Computed values

unsupported 6-cation-layer HfO2 (110) slab cleaved from the tetragonal P42/nmc phase, indexed on a 3.6 × 3.6 × 5.2 Å cell, with 2 HCl taken up on each face per 26 Å² cell; one-shot HSE06 on r2SCAN+rVV10 orbitals and geometries (remark: not checked against measurements); total energy of the corresponding bulk phase relative to the bulk m-phase (P21/c) 155.5 meV per cation
amorphous InGaZnO_x (In/Ga/Zn molar ratio 4/1/1), Zn atom (bonded to 5 O at 2.00 to 2.16 Å), defect-free, quenched sample 3; r²SCAN (remark: such values missed their lab check; a learned potential made the glass); ⁶⁷Zn quadrupolar coupling constant C_Q 26.3 MHz; η (EFG) 0.41
O-precovered Ru(0001) (0.25 ML, hcp sites, 2×2), Zr atom (bonded to 4 Cl, and to O and Ru of the surface) of intact adsorbed ZrCl4, coverage 0.99 per nm²; PBEsol ΔSCF on r2SCAN+rVV10 geometries (remark: its lab check passed, but had no case like this; its calibration, in a metal, may not carry over; less sure for a transition metal in a compound); BE(Zr 3d5/2) relative to the Fermi edge with single-line experimental calibration 180.64 eV
low-density amorphous structure of InGaZnO4 at 5.53 grams per cubic centimetre, Ga atom (bonded to 5 O at 1.83 to 2.19 Å), defect-free, quenched sample 2; r2SCAN with semicore states (remark: such values missed their lab check; a learned potential made the glass); NQCC C_Q for Ga-71 27.1 MHz